Calculated properties

[ωB97X-D3(BJ)] intermediate of the gas-phase ligand exchange Co(Me-amd)2 + BH3 → CoH(Me-amd) + BH2N(C(CH3)(NCH3))(CH3), quartet, with both the old and the new bonds; Me-amd: N,N'-dimethylacetamidinate: net spin population on the first reactant's atoms = 2.89